DFT results

Formula & Case & Theory & Remark & Result \\
\hline
Cu + CH3Cl product channel of the gas-phase CuCl + CH3 reaction & - & transition-state theory with Eckart tunneling on PW6B95-D3(BJ)//ωB97X-D3(BJ) & not checked against measurements; the pair may be trapped as a complex & log₁₀[k_∞(100 °C)/(cm³ molec⁻¹ s⁻¹)] -16.5; log₁₀[k_∞(200 °C)/(cm³ molec⁻¹ s⁻¹)] -15.7; log₁₀[k_∞(300 °C)/(cm³ molec⁻¹ s⁻¹)] -15.2; log₁₀[k_∞(400 °C)/(cm³ molec⁻¹ s⁻¹)] -14.8 \\
hydroxylated (-111) surface of monoclinic HfO2 with 2.3 terminal OH/nm² and 2.3 bridging OH/nm² & band of the N-H stretch of NH bonded to C and Hf (one mode per cell) at the reacting site after the step OH* + aniline → NHPh* + H2O, 1.3 nm² surface cell & rev-vdW-DF2 & not checked against measurements; the product may have lower forms & infrared intensity I_⊥ (per cell, field perpendicular to the surface plane) 3.3 km/mol \\
Sn-doped InGaZnO4 (R3m, 25% of Ga sites substituted, 3.1×10²¹ cm⁻³) & crystalline, Ga and Zn in distinct layers, ordered neutral dopants, lattice constants fixed at pristine r2SCAN values, SOC neglected & HSE06 on r2SCAN geometries & not checked against measurements & Fermi level position above the conduction band edge of the undoped host in the rigid-band approximation (RBA) at the same electron count 2.006 eV; electronic density of states at E_F from the undoped band structure, rigidly filled with the same number of conduction electrons 3.2e+21 per eV per cm³ \\
a-TiO2 with an OH site density of 4.1 sites/nm² & reaction O-H* + Hf(NMe2)4 → O-Hf(NMe2)3* + HNMe2 (Hf(NMe2)4 = tetrakis(dimethylamido)hafnium) at a full inhibitor layer of butanethiol (bound by BuSH + OH* → C4H9S* + H2O; 2.7 per nm²), less one molecule per cell,, surface cell area 1.46 nm² & optB88-vdW//r2SCAN+rVV10 & not checked against measurements; one patch of a glass that a learned potential made & reaction energy with the products still adsorbed, referenced to the separated reactants -2.76 eV; ΔE_rxn (separated reactants → separated products) -1.87 eV \\